DFT results

F6LiRbZr (P312)
functional: DFT (LDA)
remark: without LO-TO splitting
highest Γ-point phonon frequency: 586 cm^-1

Ga2Ni2Pb (P-3m1)
functional: SCAN+rVV10
near-Fermi-level density of states (DOS, window half-width ≈ 0.2 eV): 0.244 states/eV per atom

Zr2PtPdGe2 (P-6m2)
functional: PET-OMAD-S (machine-learned potential)
c44: 57.63 GPa
ν_VRH: 0.341
polycrystalline longitudinal sound velocity: 4.547 km/s
polycrystalline shear wave velocity: 2.234 km/s
θ_D from elastic constants: 291.1 K

CoCu5 (Cmmm)
functional: DFT-PBEsol
net magnetization: 0.20 μ_B/atom

AsBa4BrSe2 (P2/m)
functional: DFT-PBEsol
reciprocal of the direction-averaged inverse hole effective mass: 0.384 m₀
isotropic shear modulus μ (Hill approximation): 20.11 GPa
VRH Young's modulus: 50.72 GPa
ν_VRH: 0.261
polycrystalline longitudinal sound velocity: 3.528 km/s

SrCaBi3 (C2/c)
functional: rev-vdW-DF2
remark: doubtful: it includes the strain energy of another functional's geometry
ΔH_f: -0.64 eV per atom

BaGeInZn2 (Imm2)
functional: DFT-HSE06
computed bandgap: 0.00 eV

VSe2 (vanadium diselenide) (R-3m), on the lattice of TaSe2
functional: HSE06+D3(BJ)
computed bandgap: 0.00 eV

CsH2KS2 (Pm)
functional: DFT-r2SCAN
remark: doubtful
reciprocal of the direction-averaged inverse hole effective mass: 1.112 m₀

Cu7Al (P-6m2), on the lattice of Zn7Al
functional: DFT-r2SCAN
computed bandgap: 0.00 eV

As2AuIn3Te2 (P-4m2), +2.25% shear strain between [110] and [001]
functional: DFT (LDA)
energy relative to the unstrained structure: 1.276 meV atom⁻¹
shear stress σ_s: 0.603 GPa

Ge2MoSiTi3W2 (Amm2)
functional: DFT-HSE06
computed bandgap: 0.00 eV

Cu3Sb2Y (P-3m1)
functional: revTPSS
near-Fermi-level density of states (DOS, window half-width ≈ 0.2 eV): 0.124 states/eV per atom

FeLa2O6Zn (R-3), at 5 GPa
functional: CHGNet 0.3.0 (machine-learned potential)
volume: 12.0 Å³/atom

Cr2O (P-3m1), on the lattice of V2O
functional: HISS
computed bandgap: 0.00 eV

CdNbPt2 (P4/mmm)
functional: RPA@r2SCAN
ΔH_f: -0.59 eV per atom